Calculated properties

Formula	Space group	System	Functional	Remark	Result
reaction AlI3* → AlI2* + I* on Al/Rh-terminated RhAl(110) precovered with 4.9 I per nm²	-	simulation cell of 1.01 nm² in the surface plane	RPBE//rev-vdW-DF2	the barrier may be too high, as the path starts above the reactants' lowest state; any barrier to entering the layer is left out; no saddle, and the path may rise further	energy of the proposed path's top relative to the gas-phase reactant 1.88 eV
the product complex of the gas-phase ligand exchange ReCl5 + Zn(C2H5)2 → Re(C2H5)Cl4 + Zn(C2H5)Cl	-	triplet	ωB97M-V//ωB97X-D3(BJ)	not checked against measurements; strong spin-orbit coupling is left out	enthalpy at 298 K relative to the separated reactants -204.4 kJ/mol
h-boron nitride	-	defect pair of substitutional Mg on the B site and interstitial H (Mg_B–H_i), at the measured lattice, charge +1, spin 1/2, about C1 symmetry, nucleus: Mg with 4 N at 1.96 to 2.12 Å and 1 H at 2.12 Å, part of the defect, 2.0 Å from the atom with the most spin	DD-PBE0 on HSE06 geometries	the isotropic part lacks core polarization	isotropic ²⁵Mg hyperfine coupling a 8.37 MHz; axial ²⁵Mg hyperfine coupling b (A∥ = a + 2b) -0.59 MHz
reaction Si(CH3)(N(C(CH3)(NCH(CH3)2))(CH(CH3)2))* → SiN(C(CH3)(NCH(CH3)2))(CH(CH3)2)* + CH3* on Co(0001)	-	-	harmonic transition-state theory on r2SCAN+rVV10//rev-vdW-DF2	the same calculation in rev-vdW-DF2 missed its lab check on barriers; its magnetic state may differ from rev-vdW-DF2's	log10 of the forward rate constant in s⁻¹ (200 °C) -8.0; log10 of the forward rate constant in s⁻¹ (300 °C) -4.4; log10 of the forward rate constant in s⁻¹ (400 °C) -1.9; log10 of the backward rate constant in s⁻¹ (300 °C, per site at unit coverages) -4.3
wurtzite AlN	P63mc	Ga on Al's site next to Ge on Al's site, charge 0, spin 1/2, about Cs symmetry	PBEsol on HSE06 geometries	this charge is never the stable one	net spin on all the Al atoms 0.22 electrons; net spin on all the Ga atoms 0.00 electrons; net spin on all the Ge atoms 0.23 electrons; net spin on all the N atoms 0.55 electrons
substitutional lanthanum (La_Al) near the interface in an amorphous Al2O3-on-InGa3Zn2O8 stack, both layers amorphous	-	a-InGa3Zn2O8 side, 0.4 Å from interface 1, site with 5 O nearest neighbors	HSE06	one site in one model	net spin moment (charge state 0) 0.00 μB; length of the La atom's shortest bond, to O (charge state 0) 2.258 Å; intrinsic atomic orbital (IAO) charge of the La atom (charge state 0) 1.12 e
tetragonal STO	-	substitutional Mo on the Ti site (MoTi), total magnetic moment 0 μB for q = +2 and 1 μB for q = +1	HISS	the carrier changes its orbital on the way; depends on the cell's size; may include a distortion of the host itself; such barriers missed their lab check, and real ones can be far lower	Marcus capture barrier (electron capture at charge +2) 0.01 eV; classical capture barrier from the configuration-coordinate curves (hole capture at charge +1) 0.66 eV; Marcus capture barrier (hole capture at charge +1) 0.59 eV
the aqueous reaction Si(NH2)3(NHSi(OH)3) + H2O → Si(NH2)4 + Si(OH)4	-	undissociated molecules at 1 mol/L in pure water, no explicit solvent	DLPNO-CCSD(T)/CBS//B3LYP-D4 plus ωB97M-V/SMD solvation	checked against only a few measurements	Gibbs energy of reaction at 25 °C -32.7 kJ/mol
Gd-substituted BaZrO3 perovskite (2 Gd replacing Ba, 1 Ba vacancy, 8-f.u. cell)	-	most stable configuration found, relaxed to zero stress, Pmm2, a_pc ≤ b_pc ≤ c_pc	PBEsol	not checked against measurements	lattice constant a 4.115 Å; lattice constant b 4.116 Å; lattice constant c 4.130 Å; volume per formula unit 69.96 Å³; mean bond angle at the anions that join octahedra 159.9 degrees
aqueous conversion of [Mg(C6H5O2)(H2O)4]⁺ (octahedral, singlet, ligand bound by 1 phenolic O and 1 phenolic OH, protonated at coordinated phenolic O) to [Mg(C6H5O2)(H2O)5]⁺ (octahedral, singlet, ligand bound by 1 phenolic O, protonated at phenolic O)	-	balanced by liquid water; ligand, in any protonation state: catecholate	LC-ωPBE-D3(BJ)/SMD//B3LYP-D4 with no outer waters	not checked against measurements	standard Gibbs energy change at 25 °C 12.1 kJ/mol
reaction Ni(EtCp)2* → Ni(cyclo[C(CHCH3)CHCHCHCH])(EtCp)* + H* on Ni/Si-terminated NiSi(111) precovered with 2.6 H per nm²	-	simulation cell of 1.54 nm² in the surface plane	harmonic transition-state theory on r2SCAN+rVV10//rev-vdW-DF2	the same calculation in rev-vdW-DF2 missed its lab check on clean surfaces' barriers; may be too fast, as any rise to the separated fragments isn't counted	log10 of the forward rate constant in s⁻¹ (200 °C) 4.5; log10 of the forward rate constant in s⁻¹ (300 °C) 6.1; log10 of the forward rate constant in s⁻¹ (400 °C) 7.2
elementary step SiI4* → SiI3* + I* at the Co/Si-terminated (110) surface of CoSi2	-	-	r2SCAN+rVV10//rev-vdW-DF2	not checked against measurements	reaction energy (each species adsorbed separately) -1.76 eV
Si vacancy plus 2 H atoms near the interface of Si4O5N2 on an Si(001) substrate	-	located in Si, interface 1 at a distance of 3.4 Å	HISS	one site in one model; a nearby site is lower; a lower state of another sort isn't counted; a broken-symmetry spin state; not checked against measurements	binding energy (positive if bound) relative to 2 free H atoms (charge 0 before and after) 6.65 eV; binding energy (positive if bound) relative to 2 free H atoms (Fermi level at mid-gap of Si) 6.65 eV
OH-terminated amorphous InGaZnO4 (6.9 OH nm⁻²)	-	band of the bend of OH bonded to two Zn (the lower in wavenumber of 2 such; one mode per cell) at the reacting site after the step O-AlCl2* + H2O → O-AlCl(OH)* + HCl (earlier: AlCl3 monomer binds at O-H and loses Cl as HCl), lateral cell size 1.2 nm²	rev-vdW-DF2	such values missed their lab check in r2SCAN+rVV10; one small patch, and a learned potential made the glass; the product may have lower forms	harmonic wavenumber 627 cm-1
gaseous SiMe3(NiPr2)	-	name: (diisopropylamino)trimethylsilane	binary-encounter-Bethe (BEB) theory on G0W0 levels//ωB97X-D3(BJ)	this method missed its lab check	peak total electron-impact ionization cross section 33.6 Å²
Mg3CdTe4	No. 215	interstitial F (F_i), ordered alloy, under the most favorable growth conditions for the defect, Δμ_F = -4.83 eV relative to the elemental phase	r2SCAN+rVV10 with HSE06 band edges + a polaron self-interaction correction	a lower state may be missing; not checked against measurements	formation energy with Fermi level at valence band top (charge 0) 1.85 eV
F-43m CdTe host with aluminum incorporated at 3.12% of the cadmium lattice positions (4.5×10²⁰ cm⁻³)	-	periodically repeated neutral impurity, at the pure host's r2SCAN+rVV10 lattice constants, SOC not included	HSE06 on r2SCAN geometries	not checked against measurements; the sampled k-points may miss some valleys	Fermi level above the conduction band edge (undoped host with as many electrons in jellium) 1.051 eV
F in-diffusion at Sc-terminated ScSi(010)	-	with c < a < b, 10.3 fluorine atoms per square nanometre adsorbed (6 per cell), the most weakly bound one diffusing in from its most stable surface site to its most stable site up to 2.15 Å deep, the others staying on the surface	RPBE on rescaled rev-vdW-DF2 geometries	not checked against measurements; the saddle leads to a state with another adatom moved	overall barrier (without zero-point energy) 1.03 eV
Ga on the Sn site with a neighbouring S vacancy in a free-standing 1T-SnS2 monolayer	-	-	r2SCAN+rVV10	not checked against measurements	binding energy (positive if they attract) (between neutral defects) 1.76 eV
Nb self-diffusion along the Σ5 (210)[001] symmetric tilt grain boundary in bcc Nb	-	-	RPBE	the same calculation in r2SCAN missed its lab check	migration barrier of the Nb vacancy (along [001]) 0.57 eV; migration barrier of the Nb vacancy (along [1-20]) 1.37 eV; migration barrier of the Nb self-interstitial (along [001]) 0.01 eV
zircon-type hafnium silicate	-	defect pair of substitutional B on the Si site and substitutional N on the O site (BSi–NO), charge +3, spin 1/2, about C1 symmetry, nucleus: O with 1 Si at 1.63 Å and 2 Hf at 2.10 to 2.39 Å, 2.81 Å from the atom with the most spin	PBEsol on HSE06 geometries	-	isotropic ¹⁷O hyperfine coupling a -6.26 MHz; axial ¹⁷O hyperfine coupling b (A∥ = a + 2b) -2.75 MHz; quadrupole coupling eQVzz/h of ¹⁷O -2.69 MHz; net spin on the atom (in its Voronoi cell) 0.018 electrons
amorphous Ga-Zn oxide (Ga:Zn = 1:2)	-	hydroxyl's O at an O vacancy holding two H (charge +2)	HSE06 ΔSCF on r2SCAN geometries	a learned potential made the glass; without the cell's charged background, about 0.2 eV higher per unit of positive charge; some sites include a lasting rearrangement of the glass	core-level O 1s binding-energy shift (relative to its element's mean in the defect-free film, mean over 7 sites) 1.60 eV; core-level O 1s binding-energy shift (relative to its element's mean in the defect-free film, lowest of 7 sites) 0.81 eV; core-level O 1s binding-energy shift (relative to its element's mean in the defect-free film, highest of 7 sites) 2.21 eV
amorphous In-Ga-Zn oxide (In:Ga:Zn = 1:4:1)	-	O atom (neighbours Ga at 1.97 Å (which has 4 O), Zn at 2.00 Å (5 O), Ga at 2.04 Å (5 O), In at 2.16 Å (6 O); H at 2.25 Å; 2.25 Å from the defect) at interstitial H (charge -1; as H on metal; nearest metals Ga at 1.6 Å, Ga at 1.8 Å, Zn at 2.8 Å, Ga at 3.1 Å and In at 3.2 Å)	HSE06 on r2SCAN geometries	such values missed their lab check; a learned potential made the glass; usually not the lowest form at this charge	quadrupole coupling C_Q of ¹⁷O 3.23 MHz; field-gradient asymmetry η 0.37
initially bare ZrN (100) (2.4 nm⁻² N → O)	-	removal of one surface atom as NO(g), lateral cell area of 0.84 nm²	r2SCAN+rVV10	not checked against measurements; an upper bound	removal energy (at the easiest site found, with any ligands taken from the surface) 10.46 eV
amorphous In-Ga mixed oxide with a molar In-to-Ga ratio of 1:5	-	Ga atom (bonded to 4 O; 2.81 Å from the defect) at interstitial H (charge +1; as a hydroxyl; nearest metals Ga at 2.5 Å, Ga at 2.6 Å, In at 2.8 Å, Ga at 2.8 Å and Ga at 2.8 Å)	LAK on r2SCAN geometries	such values missed their lab check; a learned potential made the glass; includes a lasting rearrangement of the glass	quadrupole coupling C_Q of ⁷¹Ga 18.1 MHz
single scandium atom substituted into the rhodium lattice 4.3 Å beneath the (111) face	-	-	r2SCAN+rVV10 on rescaled rev-vdW-DF2 geometries	the same calculation in rev-vdW-DF2 missed its lab check on pure metals; the slab may have a lower magnetic state	substitution energy (Sc taken from solid Sc, Rh returned to solid Rh) -2.06 eV
W(CH3)6(g) + 12 O3(g) → W(s) + 6 CO2(g) + 9 H2(g) + 12 O2(g)	-	-	optB88-vdW//rev-vdW-DF2	this method missed its lab check, putting depositions too far uphill	electronic reaction energy -40.76 eV; reaction free energy with each gas at 1 bar (200 °C) -50.47 eV; reaction free energy with each gas at 1 bar (300 °C) -52.24 eV; reaction free energy with each gas at 1 bar (400 °C) -53.99 eV
SiH3SiH2 adsorbed on Mo(321) with an F precoverage of 10.8 nm⁻²	-	simulation cell of 1.11 nm² in the surface plane	rev-vdW-DF2	an adsorbed state may be short-lived	net Bader charge on the adsorbate -0.25 e; work function change on adsorption 0.12 eV; highest harmonic wavenumber of the adsorbate 2193 cm-1
NbN	P-6m2	O trapped at a vacancy of Nb, O next to 2 Nb and 4 N	RPBE on rescaled r2SCAN geometries	not checked against measurements	binding energy of interstitial O to the vacancy (positive if they attract, without zero-point energy) 0.93 eV; binding energy of interstitial O to the vacancy (positive if they attract, with zero-point energy from r2SCAN) 0.96 eV
Ti(HCl)(NH2)CpCl2 adsorbed on N/Ti-terminated TiN(100)	-	-	rev-vdW-DF2	some starts fell apart, so it may be short-lived	shortest bond from adsorbate Ti to surface N 2.00 Å; shortest bond from adsorbate Ti to surface Ti 2.97 Å; shortest bond from adsorbate C to surface Ti 2.58 Å; shortest bond from adsorbate H to surface Ti 1.99 Å
reaction IrF* → Ir* + F* on Si-terminated IrSi(011) (axes b < a < c) precovered with 5.1 F per nm²	-	simulation cell of 1.57 nm² in the surface plane	optB88-vdW//rev-vdW-DF2	the same calculation in rev-vdW-DF2 missed its lab check on clean surfaces' barriers; the surface itself rearranges	activation barrier from the adsorbed reactant 0.47 eV
tetragonal (P42/nmc) HfO2 with Lu on 6.25% of the cation sites and compensating vacancies on 1.56% of the O sites	-	clamped to the polar phase's (111) plane at -2% biaxial strain, in its own lowest orientation, one quasi-random Hf30Lu2O63 cell	r2SCAN+rVV10	this method missed its lab check; the tetragonal cell is distorted, and is tetragonal only on average	energy relative to the polar Pca21 film 24.4 meV per formula unit